First-principles data

compound & symmetry & system & theory & remark & result \\
\hline
In$_{3}$AlAs$_{3}$Sb & Pm & neutral arsenic on the aluminum site, 32-atom supercell & r²SCAN & - & average outward movement of the atoms coordinating the defect site 0.109 Å; displacement d$_{max}$ of the most displaced host atom 0.263 Å \\
Cd4HgS4Se & Cm & (010) surface, 8.3 Å film & HISS & - & ionisation energy 6.75 eV \\
Ga$_{6}$TeSe$_{2}$S$_{3}$ & P3m1 & cadmium dopant on a gallium site (site 3 of 6), 1/18 substitution & OFR2 & doubtful: it includes the strain energy of another functional's geometry & energy of substitution 0.84 eV \\
BaIr$_{2}$Sn$_{2}$ & Fddd & (010) surface plane, 11.5 Å slab & MS0 & - & density of states N(E) averaged over approximately E$_{F}$ ± 0.2 eV 0.492 states/eV per atom \\
Zr$_{3}$IrGa$_{5}$ & P-62m & - & r²SCAN & - & cell parameter a 6.671 Å; lattice parameter c 4.045 Å; crystal density 8.675 g/cm3; mean nearest-neighbour (NN) spacing 2.626 Å; shortest interatomic distance 2.563 Å \\
Mg2RhAu & Fm-3m & neutral Rh-on-Mg antisite, 32-atom cell, from the pure elements & HSE06 & doubtful: it includes the strain energy of another functional's geometry & E$_{form}$ 1.80 eV \\
MoCo$_{2}$Al & P4/mmm & (110) surface plane, 9.5 Å slab & EAM (force field) & - & specific surface energy 1.74 J m-2 \\
In$_{3}$Ga$_{5}$N$_{4}$As$_{4}$ & P3m1 & - & GAM & - & ΔE$_{f}$ 0.22 eV per atom \\
Ti$_{2}$TaNbC$_{4}$ & P4mm & (110) surface plane, 4.4 Å slab & PBEsol & - & specific surface energy 2.02 J m-2 \\
LiNbO2 & P63/mmc & Mn substituting for Nb, 1 in 8 & HSE06 & - & calculated electronic gap between occupied and empty levels 0.588 eV; total spin magnetic moment of the cell 2 μ_B; largest local spin magnetic moment μ$_{spin}$ 3.916 μ_B \\
Zr2N2Se & P63/mmc & Ge substituting for N, 1 in 16 & HSE06 & - & calculated widest DOS gap near the Fermi level E$_{F}$ 0.421 eV; calculated electronic gap between occupied and empty levels 0.310 eV; total spin magnetic moment of the cell 1 μ_B; largest local spin magnetic moment μ$_{spin}$ 0.201 μ_B \\
Sc3Ru3ZnGa8 & Pm-3m & far pair & OFR2 & - & density of states N(E) averaged over approximately E$_{F}$ ± 0.4 eV 0.405 states/eV per atom \\
CaTi$_{2}$WO$_{8}$ & C2/m & (100) surface plane, 7.0 Å slab & PBEsol & - & specific surface energy 0.36 J m-2 \\
CsHO & Pnma & (100) surface plane, 8.8 Å slab & r²SCAN+rVV10 & - & ionisation energy 3.79 eV \\
NiFe$_{2}$Se$_{4}$ & C2/m & - & r²SCAN & doubtful & volume per atom 17.8 Å³/atom \\
La$_{2}$PtAuZn$_{4}$ & Amm2 & - & WC & - & density of states N(E) averaged over approximately E$_{F}$ ± 0.4 eV 0.578 states/eV per atom \\